r²SCAN run on cesium barium niobium oxide CsBa2Nb3O10 (No. 123) (remark: has imaginary modes) finished: softest phonon mode frequency (negative if unstable) = -59 cm^-1, largest phonon frequency in the Brillouin zone = 951 cm^-1